DFT results

orthorhombic ordered Al₀.₇₅In₀.₂₅N (Pmmm, No. 47) by GGA-PBEsol => static dielectric constant 54.1